| Compound | Space group | Method | Calculated E_gap [eV] |
|---|---|---|---|
| CaBi2S3Br2 | R-3m | r2SCAN+rVV10 | 1.2 |